Calculated properties

* Hf(OMe)4 adsorbed on α-cristobalite SiO2(101) with 4.9 single silanols per nm², coverage 0.61 per nm², intact: r2SCAN+rVV10 net Bader charge of the adsorbate 0.07 e, adsorbate-induced shift of the vacuum level -0.21 eV
* ZnMe2 adsorbed on bare wurtzite ZnO(10-10), 0.75 intact molecules per nm²: r2SCAN+rVV10 (remark: at best metastable, as a reacted form is lower in r2SCAN+rVV10) net Bader charge of the adsorbate 0.11 e, adsorbate-induced shift of the vacuum level -0.33 eV
* BuOH adsorbed on Mo(110), with half a layer of O in threefold hollows (2×1), 0.89 intact molecules per nm²: r2SCAN+rVV10 net Bader charge of the adsorbate 0.06 e, work function change upon adsorption -0.98 eV
* O3 adsorbed on hydroxylated α-Al2O3(0001), with 15.3 bridging OH per nm², coverage 0.73 per nm², intact: r2SCAN+rVV10 (remark: the gap nearly closes, so it's sensitive to the cell and method) net Bader charge of the adsorbate -0.13 e, adsorbate-induced shift of the vacuum level 0.12 eV
* CH2C/NiSi2(111) (Si-terminated): rev-vdW-DF2 net Bader charge of the adsorbate -1.83 e, work-function difference between the surface with and without the adsorbate, one adsorbate per 1.15 nm² -0.13 eV, harmonic ν_max of the adsorbate 2992 cm^-1
* SiMe3(NHSiMe3) adsorbed on bare anatase TiO2(101), 0.52 intact molecules per nm²: r2SCAN+rVV10 net Bader charge of the adsorbate 0.12 e, adsorbate-induced shift of the vacuum level -0.63 eV
* EtI adsorbed on TiN(111), with a full layer of O in the places of the next N, 1.08 intact molecules per nm²: r2SCAN+rVV10 (remark: an idealized termination) net Bader charge of the adsorbate 0.04 e, work function change upon adsorption -0.06 eV
* Cu(CH3NC(CH3)NCH2) adsorbed on Al-terminated θ-CuAl2(001): rev-vdW-DF2 (remark: some starts fell apart, so it may be short-lived) net Bader charge of the adsorbate -1.88 e, work-function difference between the surface with and without the adsorbate, one adsorbate per 1.46 nm² -0.52 eV, harmonic ν_max of the adsorbate 3061 cm^-1
* Hf(MeCp)2Me(OMe) adsorbed on Ru(0001), with a full layer of H in fcc hollows, 0.63 intact molecules per nm²: r2SCAN+rVV10 net Bader charge of the adsorbate 0.01 e, work function change upon adsorption -0.47 eV
* tricarbonyl(1,3-cyclohexadiene)ruthenium adsorbed on 4H-SiC(0001), with one OH on each top Si atom, 1.02 intact molecules per nm²: r2SCAN+rVV10 (remark: an idealized termination) net Bader charge of the adsorbate 0.01 e, adsorbate-induced shift of the vacuum level 0.07 eV
* adsorbed CH3C(CH)CH3 on Ni(111): rev-vdW-DF2 net Bader charge of the adsorbate -0.33 e, work-function difference between the surface with and without the adsorbate, one adsorbate per 0.85 nm² -0.86 eV, harmonic ν_max of the adsorbate 3002 cm^-1
* CH2OH adsorbed on Ru/Si-terminated CsCl-type RuSi(110): rev-vdW-DF2 net Bader charge of the adsorbate -0.22 e, work-function difference between the surface with and without the adsorbate, one adsorbate per 0.97 nm² -0.54 eV, harmonic ν_max of the adsorbate 3618 cm^-1
* Cr(CO)6 on an initially clean (110) surface of RuAl, 1.00 intact molecules per nm²: r2SCAN+rVV10 (remark: at best metastable, as a reacted form is lower in r2SCAN+rVV10) net Bader charge of the adsorbate -2.77 e, work function change upon adsorption 1.00 eV
* MoCl5 adsorbed on Si0.5Ge0.5(100)-(2×1), with one H on each dimer atom, coverage 0.82 per nm², intact: r2SCAN+rVV10 (remark: one random arrangement of the alloy; a bond of the surface opens) net Bader charge of the adsorbate -0.73 e, adsorbate-induced shift of the vacuum level 0.66 eV, unsigned net spin moment of the adsorbate by Hirshfeld population analysis 1.08 μB
* CCO adsorbed on Rh(211) precovered with 5.6 O per nm², 1.07 nm² cell: rev-vdW-DF2 (remark: the search may have missed a lower arrangement of the layer) net Bader charge of the adsorbate -0.50 e, adsorption-induced work function change 0.31 eV, harmonic ν_max of the adsorbate 1739 cm^-1
* RhI adsorbed on Al/Rh-terminated RhAl(110): rev-vdW-DF2 net Bader charge of the adsorbate -1.15 e, work-function difference between the surface with and without the adsorbate, one adsorbate per 1.01 nm² -0.17 eV, harmonic ν_max of the adsorbate 176 cm^-1
* IrO(MeCp) adsorbed on Ir(111): rev-vdW-DF2 net Bader charge of the adsorbate -0.14 e, work-function difference between the surface with and without the adsorbate, one adsorbate per 1.03 nm² -0.69 eV, harmonic ν_max of the adsorbate 3079 cm^-1
* adsorbed SiClCH3 on Co(0001): rev-vdW-DF2 net Bader charge of the adsorbate 0.14 e, work-function difference between the surface with and without the adsorbate, one adsorbate per 0.85 nm² -0.45 eV, harmonic ν_max of the adsorbate 3028 cm^-1
* iPrOH adsorbed on bare CoSi2(111), ending in a Si-Co-Si trilayer, 0.91 intact molecules per nm²: r2SCAN+rVV10 net Bader charge of the adsorbate -0.06 e, work function change upon adsorption -1.31 eV
* OH adsorbed on Si(111), with one H on each top Si atom, coverage 0.87 per nm², intact: r2SCAN+rVV10 (remark: a bond of the surface opens; some Bader basins are ill defined) net Bader charge of the adsorbate -0.83 e
* benzene adsorbed on diamond(100)-(2×1), with one H on each dimer atom, coverage 0.99 per nm², intact: r2SCAN+rVV10 net Bader charge of the adsorbate 0.01 e, adsorbate-induced shift of the vacuum level -0.03 eV
* NH2/hydroxylated m-HfO2(-111), OH density 2.3 nm⁻² terminal and 2.3 nm⁻² bridging, 0.76 intact molecules per nm²: r2SCAN+rVV10 net Bader charge of the adsorbate -0.01 e, adsorbate-induced shift of the vacuum level -0.30 eV, unsigned net spin moment of the adsorbate by Hirshfeld population analysis 0.86 μB
* β-Si3N4(0001) surface bearing 6.0 NH2 and 6.0 NH per nm², with adsorbed SiH3Cl, 0.67 intact molecules per nm²: r2SCAN+rVV10 net Bader charge of the adsorbate -0.06 e, adsorbate-induced shift of the vacuum level 0.47 eV
* Ta(NH3)Cp(CO)2 adsorbed on N-terminated ε-TaN(10-11): rev-vdW-DF2 (remark: a bond is so stretched that an adsorbate may be little more than its pieces; a pose with a barely broken bond is lower; some starts fell apart, so it may be short-lived) net Bader charge of the adsorbate -1.11 e, work-function difference between the surface with and without the adsorbate, one adsorbate per 1.96 nm² -0.68 eV, harmonic ν_max of the adsorbate 3417 cm^-1
* Zn(C2H5) adsorbed on Cu(111): rev-vdW-DF2 net Bader charge of the adsorbate 0.21 e, work-function difference between the surface with and without the adsorbate, one adsorbate per 0.9 nm² -0.24 eV, harmonic ν_max of the adsorbate 3003 cm^-1
* SiH2Cl adsorbed on Si-terminated ZrSi2(021) (axes c < a < b): rev-vdW-DF2 net Bader charge of the adsorbate -0.28 e, work-function difference between the surface with and without the adsorbate, one adsorbate per 0.92 nm² -0.04 eV, harmonic ν_max of the adsorbate 2167 cm^-1
* SiI adsorbed at the Si-terminated (011) face of MnP-structured RhSi, with axes b < a < c: rev-vdW-DF2 (remark: some starts fell apart, so it may be short-lived) net Bader charge of the adsorbate 0.29 e, work-function difference between the surface with and without the adsorbate, one adsorbate per 1.58 nm² 0.05 eV, harmonic ν_max of the adsorbate 409 cm^-1
* H adatom on Al/Co-terminated CoAl(110): rev-vdW-DF2 net Bader charge of the adsorbate -0.42 e, work-function difference between the surface with and without the adsorbate, one adsorbate per 0.91 nm² -0.01 eV, harmonic ν_max of the adsorbate 1129 cm^-1
* C2H4 on an initially clean (10-10) surface of AlN, 1.08 intact molecules per nm²: r2SCAN+rVV10 net Bader charge of the adsorbate -0.46 e, adsorbate-induced shift of the vacuum level 0.09 eV
* Si2Cl6 adsorbed on germanium (100)-(2×1) terminated with one Cl per dimer atom, 0.78 intact molecules per nm²: r2SCAN+rVV10 net Bader charge of the adsorbate 0.00 e, adsorbate-induced shift of the vacuum level 0.04 eV
* SiH3SiH2 adsorbate on IrSi(011) with Si termination, indexed with axes b < a < c: rev-vdW-DF2 (remark: an adsorbate has partly split) net Bader charge of the adsorbate 0.72 e, work-function difference between the surface with and without the adsorbate, one adsorbate per 1.57 nm² -0.20 eV, harmonic ν_max of the adsorbate 2161 cm^-1
* CF3COOH on bare C54-phase TiSi2(001), 0.64 intact molecules per nm²: r2SCAN+rVV10 (remark: the thin slab distorts; the surface is metastable, as it has a lower form) net Bader charge of the adsorbate -1.62 e, work function change upon adsorption 0.05 eV